yttrium-doped Hf0.5Zr0.5O2 in the polar Pca2_1 phase, Y on 6.25% of cation sites with compensating V_O on 1.56% of O sites, (111) film, -1% biaxial strain, Hf15Zr15Y2O63 SQS cell, homogeneous polarization switching via the tetragonal phase; r2SCAN (remark: not checked against measurements; probably an upper bound); barrier height for polarization switching: 49.1 meV per formula unit
strontium-doped ZrO2 in the polar Pca2_1 phase, Sr on 3.12% of cation sites with compensating V_O on 1.56% of O sites, zero stress, single Zr31SrO63 SQS, homogeneous polarization switching via Pbcm, O ions crossing the cation planes; HSE06 on r2SCAN+rVV10 geometries (remark: not checked against measurements); barrier height for polarization switching: 159.2 meV per formula unit
wurtzite GaN doped with Si (18.8% of cation sites), charge-compensated by cation vacancies (6.25% of cation sites), fully relaxed, one Ga36Si9N48 SQS, lowest unconstrained polarization switching pathway found for 48 f.u.; r2SCAN+rVV10 (remark: not checked against measurements); barrier height for polarization switching: 91.9 meV per formula unit
Y,Ti-codoped polar orthorhombic (Pca2_1) ZrO2 with Y on 6.25% and Ti on 3.12% of the cation sites and compensating vacancies on 1.56% of the O sites, zero stress, single Zr29Y2TiO63 SQS, homogeneous polarization switching via Pbcm, O ions crossing the cation planes; r2SCAN+rVV10 (remark: not checked against measurements); barrier height for polarization switching: 122.9 meV per formula unit; energy of the polarization-reversed state with respect to the starting state, for a fixed dopant arrangement: 5.1 meV per formula unit; P_s = ΔP/2 along the c axis: 67.1 μC cm⁻²
Hf0.5Zr0.5O2, polar orthorhombic phase (Pca21), film orientation (111), biaxial strain +2%, one Hf16Zr16O64 SQS, switching path: uniform, polar ↔ spacer layer swap; r2SCAN+rVV10 (remark: not checked against measurements; another path to the same state is lower); barrier height for polarization switching: 71.7 meV per formula unit
wurtzite AlN with Zn on 25% of the cation sites and Ta on 12.5% of the cation sites, stress-free, one quasi-random Al30Zn12Ta6N48 cell, uniform polarization reversal through the layered hexagonal structure; HSE06 on r2SCAN+rVV10 geometries (remark: not checked against measurements); barrier height for polarization switching: 159.7 meV per formula unit
orthorhombic Pca2_1 ZrO2:Al (6.25% of cation sites) with compensating vacancies on 1.56% and additional uncompensated vacancies on 1.56% of the O sites, fully relaxed at zero stress, one Zr30Al2O62 special quasirandom structure, uniform switching path that exchanges the polar and spacer layers; PBEsol (remark: not checked against measurements); barrier height for polarization switching: 47.6 meV per formula unit; energy of the polarization-reversed state with respect to the starting state, for a fixed dopant arrangement: 42.7 meV per formula unit; P_s = ΔP/2 along the c axis: 45.0 μC cm⁻²
Al,Sc-codoped polar orthorhombic (Pca2_1) HfO2 with Al on 3.12% and Sc on 3.12% of the cation sites and compensating vacancies on 1.56% of the O sites, zero stress, single Hf30AlScO63 SQS, homogeneous polarization switching via Pbcm, O ions crossing the cation planes; PBEsol (remark: not checked against measurements); barrier height for polarization switching: 176.4 meV per formula unit; energy of the polarization-reversed state with respect to the starting state, for a fixed dopant arrangement: 20.6 meV per formula unit; P_s = ΔP/2 along the c axis: 72.4 μC cm⁻²
gadolinium-doped HfO2 in the polar Pca2_1 phase, Gd on 6.25% of cation sites with compensating V_O on 1.56% of O sites, fully relaxed, one Hf30Gd2O63 SQS, lowest unconstrained polarization switching pathway found for 32 f.u.; r2SCAN+rVV10 (remark: not checked against measurements); barrier height for polarization switching: 49.3 meV per formula unit
polar orthorhombic (Pca21) Hf0.5Zr0.5O2 with Al on 6.25% of the cation sites and compensating vacancies on 1.56% of the O sites, (111) film at +1% biaxial strain, one quasi-random Hf15Zr15Al2O63 cell, uniform polarization reversal with the polar and spacer layers swapping roles; r2SCAN (remark: not checked against measurements; another path to the same state is lower); barrier height for polarization switching: 43.4 meV per formula unit
polar o-phase of Hf0.5Zr0.5O2 (Pca2_1) with Ge substituting 6.25% of the cations and 3.12% of the O sites left vacant without charge compensation, fully relaxed at zero stress, one Hf15Zr15Ge2O62 special quasirandom structure, uniform switching path that exchanges the polar and spacer layers; LDA (remark: not checked against measurements); barrier height for polarization switching: 52.2 meV per formula unit; energy of the polarization-reversed state with respect to the starting state, for a fixed dopant arrangement: 39.2 meV per formula unit; P_s = ΔP/2 along the c axis: 47.4 μC cm⁻²
polar orthorhombic (Pca21) ZrO2 with Sc on 6.25% of the cation sites and compensating vacancies on 1.56% of the O sites, (001) film at -3% biaxial strain, one quasi-random Zr30Sc2O63 cell, uniform polarization reversal with the polar and spacer layers swapping roles; r2SCAN+rVV10 (remark: not checked against measurements); barrier height for polarization switching: 41.9 meV per formula unit; energy of the polarization-reversed state with respect to the starting state, for a fixed dopant arrangement: 20.0 meV per formula unit; P_s = ΔP/2 along the c axis: 58.2 μC cm⁻²
polar orthorhombic (Pca21) Hf0.5Zr0.5O2 with Ge on 6.25% of the cation sites, stress-free, one quasi-random Hf15Zr15Ge2O64 cell, lowest unconstrained path found for polarization reversal in 32 formula units; r2SCAN+rVV10 (remark: not checked against measurements; the saddle is unconfirmed); barrier height for polarization switching: 15.5 meV per formula unit
Mg-Zr co-doped wurtzite AlN with 16.7% Mg and 16.7% Zr on the cation sites, fully relaxed, one Al32Mg8Zr8N48 SQS, uniform switching through the layered hexagonal (P6_3/mmc) structure; PBEsol (remark: not checked against measurements); barrier height for polarization switching: 78.2 meV per formula unit; energy of the polarization-reversed state with respect to the starting state, for a fixed dopant arrangement: -6.1 meV per formula unit; P_s = ΔP/2 along the c axis: 113.3 μC cm⁻²
polar orthorhombic (Pca21) ZrO2 with Y on 12.5% of the cation sites and Ta on 12.5% of the cation sites, stress-free, one quasi-random Zr24Y4Ta4O64 cell, uniform polarization reversal through the tetragonal structure; HSE06 on r2SCAN+rVV10 geometries (remark: not checked against measurements); barrier height for polarization switching: 28.8 meV per formula unit
Pca2₁ Hf0.5Zr0.5O2 with 6.25% Ce on the cation sites, (111) film, -2% biaxial strain, Hf15Zr15Ce2O64 SQS cell, homogeneous polarization switching via the tetragonal phase; HSE06 on r2SCAN+rVV10 geometries (remark: not checked against measurements); barrier height for polarization switching: 43.1 meV per formula unit